DFT results

r2SCAN+rVV10 with HSE06 band edges run on Fm3̄m RbF(100)/Pnma Sb₂S₃(100) heterojunction finished: valence offset (film less substrate) = -2.80 eV, conduction offset (film less substrate) = 3.16 eV
r2SCAN+rVV10 with HSE06 band edges run on Cmc2₁ Ca₃Ti₂O₇(100)/I4/mmm SrO₂(001) heterojunction finished: valence offset (film less substrate) = 0.223 eV, conduction offset (film less substrate) = -0.449 eV
r2SCAN+rVV10 with HSE06 band edges run on R-3m CsICl2(01-12) on R-3m Ba3Nb2O8(0001) finished: valence offset (film less substrate) = -0.867 eV, conduction offset (film less substrate) = -3.85 eV
r2SCAN+rVV10 with HSE06 band edges run on R-3m MgB9N(0001) on R-3 ZnPdF6(01-12) finished: valence offset (film less substrate) = 2.25 eV, conduction offset (film less substrate) = 0.703 eV
r2SCAN+rVV10 with HSE06 band edges run on Pnma ThS₂(011)/F4̄3m GaAs(110) heterojunction finished: valence offset (film less substrate) = -1.22 eV, conduction offset (film less substrate) = -0.879 eV
r2SCAN+rVV10 with HSE06 band edges run on Fd3̄m Ge(111)/P3̄1m Li₂ZrF₆(101̄0) heterojunction finished: valence offset (film less substrate) = 5.93 eV, conduction offset (film less substrate) = -2.39 eV
r2SCAN+rVV10 with HSE06 band edges run on P3̄m1 HfSe₂(0001)/Pbca ZnSb(001) heterojunction finished: valence offset (film less substrate) = -0.620 eV
r2SCAN+rVV10 with HSE06 band edges run on Fm3̄m CaF₂(110)/Pnma GdGaO₃(100) heterojunction, lattice match 2 (remark: 4f levels left out) finished: valence offset (film less substrate) = -1.63 eV, conduction offset (film less substrate) = 2.04 eV
r2SCAN+rVV10 with HSE06 band edges run on F4̄3m ZnS(110)/R3̄m KTbS₂(101̄1) heterojunction (remark: 4f levels left out) finished: valence offset (film less substrate) = -0.181 eV, conduction offset (film less substrate) = 0.0826 eV
r2SCAN+rVV10 with HSE06 band edges run on P4₂/mnm SnO₂(100)/P4₂/mnm MgSb₂O₆(001) heterojunction, lattice match 3 finished: valence offset (film less substrate) = 0.236 eV, conduction offset (film less substrate) = -0.183 eV
r2SCAN+rVV10 with HSE06 band edges run on P6₃/mmc WS₂(0001)/Pmn2₁ AgCd₂GaS₄(110) heterojunction finished: valence offset (film less substrate) = 0.934 eV, conduction offset (film less substrate) = 0.212 eV
r2SCAN+rVV10 with HSE06 band edges run on P6̄m2 GaSe(0001)/P6₃mc ZnO(0001)B heterojunction, lattice match 2 finished: valence offset (film less substrate) = 0.268 eV, conduction offset (film less substrate) = -0.473 eV